DFT results

| formula | space group | system | functional | result |
|---|---|---|---|---|
| Ge2Sb4SeTe7 | Cm | - | rev-vdW-DF2 | formation energy -0.12 eV/atom |
| wurtzite magnesium telluride (101̄0) | - | 16.0 Å film | LDA | electron affinity 3.81 eV |